When a neutral Pb vacancy (site 2 of 3) in MgPb6S7 [P-1] (28-atom cell, from the pure elements) is calculated with r2SCAN+SOC (remark: doubtful: it includes the strain energy of another functional's geometry), the formation energy is 2.3 eV.

We ran PBEsol on V$_\text{Ge}^{0}$ in Fe$_{6}$Ge$_{2}$P [P$\bar{6}$2m, hexagonal] (27-atom cell, from the pure elements) and found that its formation energy is 2.1 eV.

We ran PET-OMAD-S (machine-learned potential) on B$_\text{i}^{0}$ in IrNZr$_{3}$ [Cmcm, orthorhombic] (30-atom cell, from the pure elements) and found that its formation energy is 0.1 eV.

We ran r2SCAN+SOC on Pt$_\text{Mo}^{0}$ in Ir$_{3}$Mo$_{2}$PtW$_{2}$ [Pmm2, orthorhombic] (32-atom cell, from the pure elements) (remark: doubtful: it includes the strain energy of another functional's geometry) and found that its formation energy is 0.5 eV.